Calculated properties

Compound & System & Method & Remark & Molecular adsorption energy (negative if bound) [eV] \\
\hline
bare TiN(100) & tetrakis(dimethylamido)molybdenum adsorbed on a full inhibitor layer of acetylacetone (enol) (bound by Hacac → C5H7O2* + ½ H2; 3.4 per nm²), 1.78 nm² cell & optB88-vdW//r2SCAN+rVV10 & not checked against measurements; its electronic state is in doubt & -0.75 \\
a-Si$_{3}$N$_{4}$ surface bearing 4.3 NH$_{2}$ groups and 4.3 NH groups per nm² & tetrakis(tert-butoxo)hafnium adsorbed on a full inhibitor layer of acetylacetone (enol) (bound by Hacac + NH2* → C5H7O2* + NH3; 3.4 per nm²), 1.16 nm² supercell & optB88-vdW//r2SCAN+rVV10 & not checked against measurements; crowded by its periodic images; one patch of a glass that a learned potential made; the slab has a lower form & -1.40 \\